Q: What does r²SCAN give for Br trapped at a vacancy of Rh in RhAl (Pm-3m) (remark: not checked against measurements; the small cell strains the interstitial, raising its energy)?
A: The log10 of the vacancy concentration per host atom required to trap 50% of the Br at 100 °C is -71.0, the log10 of the vacancy concentration per host atom required to trap 50% of the Br at 400 °C is -39.4 and the log10 of the vacancy concentration per host atom required to trap 50% of the Br at 800 °C is -24.8.